MgIrZn [I4mm, no. 107] by DFT-PBEsol -> wavenumber of the lowest-lying optical phonon at the Brillouin zone centre (negative if imaginary) 164.3 cm-1, phonon-limited in-plane resistivity ρ_ab at 300 K 13.11 μΩ·cm, c-axis resistivity due to electron-phonon scattering at 300 K 9.723 μΩ·cm, electron-phonon coupling strength λ 0.277, mean free path l_e of conduction electrons at 300 K 14.79 nm
CsAg2CeCl6 [R3], on the lattice of CsNa2CeCl6 by DFT-PBEsol -> wavenumber of the lowest-lying optical phonon at the Brillouin zone centre (negative if imaginary) -27.28 cm-1
RbTaSCl4 [C2, no. 5], +1% (010) biaxial strain by DFT-PBEsol -> wavenumber of the lowest-lying optical phonon at the Brillouin zone centre (negative if imaginary) 27.62 cm-1, average high-frequency dielectric constant 3.745, static refractive index n(0) averaged over directions 1.935
Si2MoVN4 [P3m1, no. 156] by MACE-MPA-0 (machine-learned potential) -> wavenumber of the lowest-lying optical phonon at the Brillouin zone centre (negative if imaginary) -44.27 cm-1
Ti3Cu4Ge2 [P-62m, no. 189] by MACE-MPA-0 (machine-learned potential) -> wavenumber of the lowest-lying optical phonon at the Brillouin zone centre (negative if imaginary) 90.88 cm-1
NbTi3N4 [Pmmm, no. 47] by MACE-MPA-0 (machine-learned potential) -> wavenumber of the lowest-lying optical phonon at the Brillouin zone centre (negative if imaginary) 119.7 cm-1
Ag2MnPbTe4 [I-42m, no. 121], at the lattice parameters of Ag2HgPbTe4 by DFT-r2SCAN -> wavenumber of the lowest-lying optical phonon at the Brillouin zone centre (negative if imaginary) 35.64 cm-1
Hf2SnTiO8 [Cmm2, no. 35] by DFT-r2SCAN -> wavenumber of the lowest-lying optical phonon at the Brillouin zone centre (negative if imaginary) 91.79 cm-1
PbAg2SiS3Se [P1, no. 1] by DFT-HSE06 -> wavenumber of the lowest-lying optical phonon at the Brillouin zone centre (negative if imaginary) 20.33 cm-1
TiIrHgAl [F-43m, no. 216] by rVV10 -> wavenumber of the lowest-lying optical phonon at the Brillouin zone centre (negative if imaginary) 64.16 cm-1
rhombohedral Sb [R-3m, no. 166], applied [1-100]–[0001] shear of +1.12% by optB88-vdW -> wavenumber of the lowest-lying optical phonon at the Brillouin zone centre (negative if imaginary) 104.7 cm-1
chalcopyrite CuInS2, -2% (100) biaxial strain by DFT-PBEsol -> wavenumber of the lowest-lying optical phonon at the Brillouin zone centre (negative if imaginary) 68.67 cm-1
Co2NiAl [P4/mmm, no. 123], uniaxially strained by -3% along [110], zero transverse strain by PET-OMat-S (machine-learned potential) -> wavenumber of the lowest-lying optical phonon at the Brillouin zone centre (negative if imaginary) 180.4 cm-1
B4AlSb3As2 [Imm2], +2.25% uniaxial strain along [001], other dimensions held by DFT-r2SCAN -> wavenumber of the lowest-lying optical phonon at the Brillouin zone centre (negative if imaginary) 62.53 cm-1
Mg2TiGeO6 [C2/m] by DFT-r2SCAN -> wavenumber of the lowest-lying optical phonon at the Brillouin zone centre (negative if imaginary) -97.34 cm-1, average high-frequency dielectric constant 4.412, static refractive index n(0) averaged over directions 2.100
Zn2HgSTe2 [Imm2] by DFT-PBEsol -> wavenumber of the lowest-lying optical phonon at the Brillouin zone centre (negative if imaginary) 28.96 cm-1
Zr2AuAl2 [P4/mbm] by DFT-PBEsol -> wavenumber of the lowest-lying optical phonon at the Brillouin zone centre (negative if imaginary) 51.44 cm-1, phonon-limited in-plane resistivity ρ_ab at 300 K 102.4 μΩ·cm, c-axis resistivity due to electron-phonon scattering at 300 K 31.68 μΩ·cm, electron-phonon coupling strength λ 0.294, mean free path l_e of conduction electrons at 300 K 6.347 nm
Ta3W5 [Cmmm, no. 65] by DFT-HSE06 -> wavenumber of the lowest-lying optical phonon at the Brillouin zone centre (negative if imaginary) 145.7 cm-1
ZnInAlSeTe3 [P1, no. 1] by DFT-PBEsol -> wavenumber of the lowest-lying optical phonon at the Brillouin zone centre (negative if imaginary) 56.63 cm-1
Li2HgSiS3Se [Cm, no. 8] by r2SCAN+D3(BJ)-ATM -> wavenumber of the lowest-lying optical phonon at the Brillouin zone centre (negative if imaginary) 47.21 cm-1, average high-frequency dielectric constant 5.432, static refractive index n(0) averaged over directions 2.331
SrAgO2 [P4/mmm, no. 123] by DFT-PBEsol -> wavenumber of the lowest-lying optical phonon at the Brillouin zone centre (negative if imaginary) 92.82 cm-1
Hg2SeTe [P3m1, no. 156], under uniaxial strain of +2.25% in the [1-100] direction by DFT-r2SCAN -> wavenumber of the lowest-lying optical phonon at the Brillouin zone centre (negative if imaginary) 15.89 cm-1
Zn4InGaO7 [P63/mmc, no. 194] by DFT-PBEsol -> wavenumber of the lowest-lying optical phonon at the Brillouin zone centre (negative if imaginary) 25.06 cm-1
CrB-type CaSi, under uniaxial strain of -1% in the [100] direction by SevenNet-0 (machine-learned potential) -> wavenumber of the lowest-lying optical phonon at the Brillouin zone centre (negative if imaginary) 120.0 cm-1
Ga2Al3O8 [C2/m, no. 12], (010) in-plane biaxial strain of +2%, no out-of-plane cell relaxation by DFT-r2SCAN -> wavenumber of the lowest-lying optical phonon at the Brillouin zone centre (negative if imaginary) 161.7 cm-1
In3Al2PAs4 [R3m, no. 160] by DFT-PBEsol -> wavenumber of the lowest-lying optical phonon at the Brillouin zone centre (negative if imaginary) 33.18 cm-1, average κ_L at 300 K 16.99 W/mK, lattice thermal conductivity perpendicular to the c axis at 300 K 19.88 W/mK, mean phonon thermal conductivity κ_ph at 300 K, excluding phonon-isotope scattering 17.01 W/mK
Ba2TlO3Br [P4/nmm, no. 129] by MACE-MPA-0+D3(BJ) (machine-learned potential) -> wavenumber of the lowest-lying optical phonon at the Brillouin zone centre (negative if imaginary) -69.04 cm-1
CaRhNiGe2 [I-4m2] by SevenNet-l3i5 (machine-learned potential) -> wavenumber of the lowest-lying optical phonon at the Brillouin zone centre (negative if imaginary) 98.39 cm-1
In2Al4AsP3Sb2 [C2, no. 5] by DFT-PBEsol -> wavenumber of the lowest-lying optical phonon at the Brillouin zone centre (negative if imaginary) 49.29 cm-1
HgZnS2 [Cm, no. 8] by DFT-HSE06 -> wavenumber of the lowest-lying optical phonon at the Brillouin zone centre (negative if imaginary) 27.96 cm-1
KRbMg3GeP4 [P2, no. 3], under uniaxial strain of -1.2% in the [001] direction by PET-MAD-S 1.6+D3(BJ) (machine-learned potential) -> wavenumber of the lowest-lying optical phonon at the Brillouin zone centre (negative if imaginary) 66.19 cm-1
Nb4Cu [Fmmm, no. 69] by DFT-HSE06 -> wavenumber of the lowest-lying optical phonon at the Brillouin zone centre (negative if imaginary) 70.01 cm-1